Q: What does HISS give for the (11-20) surface of Ba4Zn2In (R-3m) (8.6-Å-thick slab)?
A: The calculated band gap is 0.00 eV.